We ran EAM (force field) on Ta5W4Cu in P4/mmm and found that its bulk modulus is 206 GPa. We ran DFT (r2SCAN) on ScBa<sub>3</sub>O in Pm-3m, No. 221 and found that its bulk modulus is 27 GPa. We ran PET-OMat-S (machine-learned potential) on Al<sub>6</sub>Ir<sub>2</sub>Nb<sub>3</sub>Ta in P3m1, No. 156 and found that its bulk modulus is 164 GPa. When Li<sub>3</sub>Na<sub>5</sub> in Im-3m, No. 229 is calculated with AM05, the bulk modulus is 9 GPa. We ran SevenNet-0+D3(BJ) (machine-learned potential) on ferroelectric NbLiO<sub>3</sub> and found that its bulk modulus is 104 GPa. Experiment gives it a bulk modulus of 115.4 GPa (single crystal, 298 K, constant E, Reuss value from measured single-crystal elastic constants). When wolframite-type MoMgO<sub>4</sub> is calculated with DFT (PBEsol), the bulk modulus is 137 GPa. We ran PET-OMat-S (machine-learned potential) on HfTe<sub>4</sub> in P4/mcc, No. 124 and found that its bulk modulus is 23 GPa. We ran PET-OMat-S (machine-learned potential) on Ba4CuAu2 in C2/m and found that its bulk modulus is 19 GPa. When Ta3Nb3Ga2N2 in Cm is calculated with DFT (PBEsol), the bulk modulus is 231 GPa. We ran DFT (PBEsol) on Ge<sub>5</sub>Si<sub>3</sub>C<sub>2</sub> in Imm2, No. 44 and found that its bulk modulus is 104 GPa. When Ga<sub>2</sub>Te<sub>4</sub>Se in C2/m, No. 12 is calculated with rVV10, the bulk modulus is 24 GPa. When Zn2HgS3 in Cmc21 is calculated with PET-OMat-S (machine-learned potential), the bulk modulus is 62 GPa.